Calculated properties

amorphous organosilicate dielectric (SiCOH) averaging 0.67 methyl groups per silicon atom (simulated as Si27C18O45H54), reaction Si-O + HCl → Si-Cl + H-O of one molecule with one Si-O bond, attack at the Si of one SiO3C1 unit, 1.65 Å bond picked for low saddle-point energy, leaving O shared by 2 Si with a bridging angle of 127° | transition-state theory on r2SCAN+rVV10 (remark: not checked against measurements; the glass is a bond-switching model; rough, as the saddle's unstable mode wasn't resolved; no tunnelling or back reaction) | log10 of the pre-exponential factor in s⁻¹ at 25 °C, including the zero-point contribution: 11.1 | log10 of the rate constant in s⁻¹ from the pre-reaction complex at 400 °C: 4.4 | log₁₀ of the pseudo-first-order rate constant per bond in s⁻¹, in equilibrium with gas at 1 bar and 400 °C: -1.3 | log10 of the pre-exponential factor in s⁻¹ at 400 °C, including the zero-point contribution: 11.7 | log10 of the rate constant in s⁻¹ from the pre-reaction complex at 900 °C: 7.7 | log₁₀ of the pseudo-first-order rate constant per bond in s⁻¹, in equilibrium with gas at 1 bar and 900 °C: 1.5
amorphous SiCN:H with a hydrogen content of 39 at.% (simulation cell Si36N22C28H54), reaction Si-N + HCl → Si-Cl + H-N of one molecule with one Si-N bond, single representative site, d(Si–N) = 1.77 Å, attacked Si coordination: 1 N + 3 C, leaving N coordination: 3 Si, ∠Si–N–Si = 113° and 119° to the breaking bond | transition-state theory on r2SCAN+rVV10 (remark: not checked against measurements; the glass is a bond-switching model; the highest of 2 saddles; rough, as the saddle's unstable mode wasn't resolved; no tunnelling or back reaction) | log10 of the pre-exponential factor in s⁻¹ at 25 °C, including the zero-point contribution: 9.9 | log10 of the rate constant in s⁻¹ from the pre-reaction complex at 400 °C: -0.8 | log₁₀ of the pseudo-first-order rate constant per bond in s⁻¹, in equilibrium with gas at 1 bar and 400 °C: -4.1 | log10 of the pre-exponential factor in s⁻¹ at 400 °C, including the zero-point contribution: 10.5 | log10 of the rate constant in s⁻¹ from the pre-reaction complex at 900 °C: 4.1 | log₁₀ of the pseudo-first-order rate constant per bond in s⁻¹, in equilibrium with gas at 1 bar and 900 °C: -0.1